## Ga4AlAs5 in I-4, (100) surface, 18.0 Å film
PBEsol results
computed band gap Eg: 0.93 eV
lab value: Al0.2Ga0.8As (alloy, F-43m): band gap 1.7 eV (film, host layers of quantum well solar cell)

## ordered Ga0.2Al0.8P in Imm2, No. 44
MACE-MPA-0+D3(BJ) (machine-learned potential) results
Debye characteristic temperature from elastic data: 484.8 K

## beta-LiPb, (110) surface, 5.0 Å thick
PBE results
specific surface energy: 0.43 J m⁻²

## L12 PdAu3 in Pm-3m
PBEsol results
bulk modulus: 183 GPa

## Tl2GeCl3I3 in R3m
HSE06@PBE results
computed band gap Eg: 0.92 eV

## ordered K1.5Na0.5SeO3 in P-3, No. 147
r²SCAN+D3(BJ) results
harmonic average of the effective mass of holes over crystal directions: 2.127 m_e

## Pt6CoNiSi8 in Cm
PBE results
computed band gap Eg: 0.00 eV

## B2 TiZn in Pm-3m, No. 221, (110) surface, 13.1 Å thick
PBE results
electron work function: 3.90 eV